Simulation summary

At the DFT (r2SCAN) level, Zn4Cu2Pt3 [No. 12] shows a Re(ε) at 633 nm of -11 and an Im(ε) at 633 nm of 13.
According to DFT (r2SCAN), Y3IrPd2Al3 [P-62m] has a Re(ε) at 633 nm of -1.2 and an Im(ε) at 633 nm of 14.
At the DFT (r2SCAN) level, Cu6Pd6Sr [No. 71] shows a Re(ε) at 633 nm of -4.9 and an Im(ε) at 633 nm of 18.
According to DFT (r2SCAN), Ti2Pd3Au [P4mm] has a Re(ε) at 633 nm of 13 and an Im(ε) at 633 nm of 21.
According to DFT (r2SCAN), InZr3B [No. 221] has a Re(ε) at 633 nm of 17 and an Im(ε) at 633 nm of 18.
At the DFT (r2SCAN) level, Zn3CoSc2 [No. 166] shows a Re(ε) at 633 nm of -8.4 and an Im(ε) at 633 nm of 19.
According to DFT (r2SCAN), Al3Ir2La [No. 191] has a Re(ε) at 633 nm of -4.4 and an Im(ε) at 633 nm of 11.
At the DFT (r2SCAN) level, AlZn11La [No. 12] shows a Re(ε) at 633 nm of -16 and an Im(ε) at 633 nm of 47.
At the DFT (r2SCAN) level, Al2NaRbSi2 [No. 99] shows a Re(ε) at 633 nm of 14 and an Im(ε) at 633 nm of 10.
At the DFT (r2SCAN) level, SrPt2GaSi [P4/nmm] shows a Re(ε) at 633 nm of -9.3 and an Im(ε) at 633 nm of 11.
According to DFT (r2SCAN), CoTa4B [No. 124] has a Re(ε) at 633 nm of -0.73 and an Im(ε) at 633 nm of 29.
At the DFT (r2SCAN) level, TaAgAl2 [P4/mmm] shows a Re(ε) at 633 nm of 6.6 and an Im(ε) at 633 nm of 14.